DFT results

formula	space group	method	remark	heat of formation [eV/atom]
YScRuAg	P4mm	LDA	-	-0.5
In3AlNAs3	Cm	PET-OMat-S (machine-learned potential)	-	-0.1
Ag4Pd2GaAl	P-6m2	r²SCAN	-	-0.2
MgCaAuAg	F-43m	PBEsol	-	-0.5
Hf2VS3Te3	P3m1	LDA	doubtful: it includes the strain energy of another functional's geometry	-1.0
YSc3InN5	Imm2	HSE06	-	-1.5
CsK2I3	P-3m1	PBEsol	-	-1.6
BaSWO6	P3	rMS-RPBEl	-	-1.9
Mg3IrGa3Ge2	P-62m	MACE-MPA-0 (machine-learned potential)	-	-0.3
MgSn2HgSe4	P2/m	LDA	doubtful: it includes the strain energy of another functional's geometry	-0.5
high-pressure orthorhombic FeP4	-	PBEsol	-	-0.5
PbSiTeO6	P312	SevenNet-0 (machine-learned potential)	-	-1.7
SrAg2P	I-4m2	r²SCAN	-	-0.4
HfV2AlIn3	Fmm2	PET-OMat-S (machine-learned potential)	-	0.1
Li3Ag3In2Al4Se12	I-4	mBEEF	doubtful: it includes the strain energy of another functional's geometry	-0.9
Ca3GeO	Imma	MACE-MPA-0 (machine-learned potential)	-	-1.6
Ba2NiSbO6	Fm-3m	HSE06	-	-1.8
CaAg4Zn2	I4/mmm	N12	-	-0.1
HfZr3Sb2	P1	r²SCAN	-	-0.7
SnTaNbO6	Cm	HSE06	-	-2.4
Y2Cu2GeSn	P-6m2	LDA	-	-0.7
TaPt	R-3m	SCAN	doubtful: it includes the strain energy of another functional's geometry	-0.4
RbKNa2SeS	Imm2	HSE06	-	-1.2
PdPtSn2	Pmn2_1	LDA	doubtful: it includes the strain energy of another functional's geometry	-0.6
HfSn2PtS8	C2/m	PBEsol	-	-0.7
Cu3Ga3SiSe8	P-4	r²SCAN	-	-0.6
Mg2SiGeSb4	I-4	r2SCAN+rVV10	-	-0.1
Pt2Mo-type MoNi2	Immm	HSE06	-	0.1
Ti3Pt3Sn2Si	P3m1	WC	doubtful: it includes the strain energy of another functional's geometry	-0.9
InGaSe2	Pmn2_1	r²SCAN	doubtful: it relaxed to a cell whose proportions differ from the given one's by over 8%	-0.6
Zr2PdNiZn2In2	P-4m2	vdW-DF-cx	-	-0.4
Ti5W	Cmmm	OFR2	doubtful: it includes the strain energy of another functional's geometry	0.0